First-principles data

When CoPtRh3Al3 intermetallic (space group P4mm) is calculated with r²SCAN (remark: doubtful), the density of states within about 0.2 eV of the Fermi level is 0.627 states/eV per atom. We ran HSEsol on Ir7Pb (space group Fm-3m) (remark: doubtful) and found that its density of states within about 0.2 eV of the Fermi level is 0.469 states/eV per atom. We ran vdW-DF on ZrNi2Si2 (zirconium nickel silicide) (space group I4/mmm) (+2% biaxial strain parallel to (001)) and found that its density of states within about 0.2 eV of the Fermi level is 0.536 states/eV per atom. When MgCu4Sn-type MgLaNi4 (biaxially strained by +3% in the (001) plane, cell otherwise fixed) is calculated with PBEsol, the density of states within about 0.2 eV of the Fermi level is 1.019 states/eV per atom, the energy relative to the unstrained cell is 19.71 meV/atom and the mean in-plane stress, positive in tension is 7.008 GPa. We ran PBEsol on Ag2AuAl (space group P4/mmm) and found that its density of states within about 0.2 eV of the Fermi level is 0.288 states/eV per atom, its mean Fermi velocity is 9.383 10⁵ m/s, its shear modulus (Hill average) is 31.52 GPa, its Young's modulus (Hill average) is 87.37 GPa, its elastic constant C11 is 180.1 GPa and its elastic constant C12 is 90.26 GPa. When MoSi4C5 (space group R3m) (biaxially strained by +1% in the (0001) plane, cell otherwise fixed) is calculated with r²SCAN, the density of states within about 0.2 eV of the Fermi level is 0.127 states/eV per atom, the energy relative to the unstrained cell is 3.865 meV/atom and the mean in-plane stress, positive in tension is 5.718 GPa. We ran BEEF-vdW on Sr2Mn4Si3Ge (space group Amm2) and found that its density of states within about 0.2 eV of the Fermi level is 0.540 states/eV per atom, its spin polarisation near the Fermi level is -29.38 % and its largest spin moment on one atom is 2.107 μB. We ran MS-B86bl on Ti5IrGa2 intermetallic (space group I4/mmm) and found that its density of states within about 0.2 eV of the Fermi level is 0.659 states/eV per atom. When D019 MoCo3 (space group P63/mmc) (-0.5% biaxial strain in the (0001) plane) is calculated with PBEsol, the density of states within about 0.2 eV of the Fermi level is 0.842 states/eV per atom, the spin polarisation near the Fermi level is 1.47 %, the largest spin moment on one atom is 0.312 μB, the energy relative to the unstrained cell is 1.094 meV/atom and the mean in-plane stress, positive in tension is -3.049 GPa. When ZrVSnSe6 (zirconium vanadium tin selenide) (space group P3m1) is calculated with rev-vdW-DF2, the density of states within about 0.2 eV of the Fermi level is 0.378 states/eV per atom, the spin polarisation near the Fermi level is 63.38 % and the largest spin moment on one atom is 1.327 μB. We ran r²SCAN on Ba2AuAg3Pb4 intermetallic (space group P-4m2) and found that its density of states within about 0.2 eV of the Fermi level is 0.498 states/eV per atom. We ran LDA (VWN) on ScAg4Sn intermetallic (space group F-43m) and found that its density of states within about 0.2 eV of the Fermi level is 0.672 states/eV per atom.